compound & space group & system & observed & method & remark & result \\
\hline
rhombohedral AlInGa2S6 & R3, No. 146 & ε_biax = -1.2% in the (0001) plane & - & PBEsol & - & reciprocal of the direction-averaged inverse hole effective mass 0.584 m_e; ΔE vs. the undeformed cell 3.525 meV atom⁻¹; average in-plane stress (σxx + σyy)/2 (tensile > 0) -2.407 GPa \\
rhombohedral Ga5AlN6 & R3, No. 146 & - & - & PBE & - & reciprocal of the direction-averaged inverse hole effective mass 0.478 m_e \\
rhombohedral NaSr3BiO6 & R-3c, No. 167 & +2.4% [1-100] uniaxial strain, lateral dimensions fixed & - & PBE & doubtful & reciprocal of the direction-averaged inverse hole effective mass 2.633 m_e \\
tetragonal LiLaW2O8 & I-4, No. 82 & - & - & mBJ & doubtful & reciprocal of the direction-averaged inverse hole effective mass 4.088 m_e \\
InAl3O6 & R-3 & - & - & PBEsol & doubtful & reciprocal of the direction-averaged inverse hole effective mass 1.335 m_e \\
HgZnGa4S8 & C2 & at 3 GPa & - & r2SCAN & - & reciprocal of the direction-averaged inverse hole effective mass 0.463 m_e \\
Mg3Cd2Zn3S8 & Cmm2 & on the lattice of Mg3Cd2Zn3Se8 & - & PBEsol & - & reciprocal of the direction-averaged inverse hole effective mass 0.453 m_e \\
rhombohedral OICl & R-3, No. 148 & - & - & RPBE+D3 & - & reciprocal of the direction-averaged inverse hole effective mass 1.218 m_e \\
tetragonal Ba2PbHf3O9 & P4/mmm, No. 123 & at 5 gigapascals & - & LAK & doubtful & reciprocal of the direction-averaged inverse hole effective mass 1.601 m_e \\
K2S2O4ClF & Pm & -3% uniaxial strain along [100] & - & PBEsol & doubtful & reciprocal of the direction-averaged inverse hole effective mass 0.535 m_e \\
cubic Si & I-43m, No. 217 & - & Si (Fd-3m): hole mass = 0.52 m_e (density-of-states, heavy and light bands, split-off band excluded) & PBE & - & reciprocal of the direction-averaged inverse hole effective mass 0.414 m_e \\
monoclinic CdSn2O3 & C2/m, No. 12 & uniaxially strained by -2.4% along [010] & - & PBEsol & - & reciprocal of the direction-averaged inverse hole effective mass 1.547 m_e \\
orthorhombic Al2B2N3P & Pmm2, No. 25 & at 1 gigapascals & - & SCAN & doubtful & reciprocal of the direction-averaged inverse hole effective mass 0.883 m_e \\
monoclinic LiNbO3 & C2/m, No. 12 & uniaxially strained by +1.6% along [010] & - & LDA & - & reciprocal of the direction-averaged inverse hole effective mass 1.329 m_e; ΔE vs. the undeformed cell 1.494 meV atom⁻¹; applied uniaxial stress (σ > 0 for tension) 2.701 GPa \\
monoclinic LuGa2AlO6 & Cm, No. 8 & - & - & revPBE & doubtful & reciprocal of the direction-averaged inverse hole effective mass 2.934 m_e \\
hexagonal MoSSe & P-6m2, No. 187 & shear strain of +6.75% between the [11-20] and [1-100] directions & - & LDA & - & reciprocal of the direction-averaged inverse hole effective mass 0.779 m_e; ΔE vs. the undeformed cell 21.76 meV atom⁻¹; shear stress τ 5.620 GPa \\
CuBiS2 & Pnma & +3.6% biaxial strain in the (001) plane, other dimensions held & - & RPBE & - & reciprocal of the direction-averaged inverse hole effective mass 4.243 m_e; ΔE vs. the undeformed cell 16.79 meV atom⁻¹; average in-plane stress (σxx + σyy)/2 (tensile > 0) 2.874 GPa \\
beta-NaFeO2-type MgSiN2 & - & ε_biax = +0.8% in the (001) plane & - & PBEsol+D3 & - & reciprocal of the direction-averaged inverse hole effective mass 1.374 m_e \\
tetragonal InYAl2N4 & P-42m, No. 111 & - & - & PBEsol & - & reciprocal of the direction-averaged inverse hole effective mass 1.348 m_e \\
hexagonal Ge3Hf3N8 & P-6, No. 174 & - & - & r2SCAN & - & reciprocal of the direction-averaged inverse hole effective mass 1.364 m_e \\
trigonal SrCeO3 & P3m1, No. 156 & under biaxial strain of -3% in the (0001) plane, other dimensions fixed & - & PBEsol & doubtful & reciprocal of the direction-averaged inverse hole effective mass 4.103 m_e \\
HgZn5Te6 & Cm & - & - & LDA & - & reciprocal of the direction-averaged inverse hole effective mass 0.143 m_e \\
trigonal InAl3N4 & P3m1, No. 156 & at 10 gigapascals & - & PBEsol & - & reciprocal of the direction-averaged inverse hole effective mass 0.742 m_e \\
CsLiClBr & R3m & at 1.5 GPa & - & WC & doubtful & reciprocal of the direction-averaged inverse hole effective mass 1.177 m_e \\
Ge2Si3 & C2/m & - & - & GFN1-xTB (tight binding) & - & reciprocal of the direction-averaged inverse hole effective mass 0.204 m_e \\
SiO2 & I4/mmm & - & - & PBE & doubtful & reciprocal of the direction-averaged inverse hole effective mass 1.737 m_e \\
monoclinic GeSi9 & Cm, No. 8 & +2% [010] uniaxial strain, lateral dimensions fixed & - & LAK & - & reciprocal of the direction-averaged inverse hole effective mass 0.225 m_e \\
tetragonal K3Br2I & I4/mmm, No. 139 & - & - & PBE & - & reciprocal of the direction-averaged inverse hole effective mass 1.173 m_e \\
In4P3As & Cm & - & - & r2SCAN & - & reciprocal of the direction-averaged inverse hole effective mass 0.138 m_e \\
Y2HfSiO7 & Cm & - & - & r2SCAN+rVV10 & doubtful & reciprocal of the direction-averaged inverse hole effective mass 4.436 m_e \\
NaCuClBr & R3m & - & - & PBE & doubtful & reciprocal of the direction-averaged inverse hole effective mass 1.281 m_e \\
tetragonal Ruddlesden-Popper Sr3Hf2O7 & I4/mmm, No. 139 & - & - & PBEsol & - & reciprocal of the direction-averaged inverse hole effective mass 1.361 m_e \\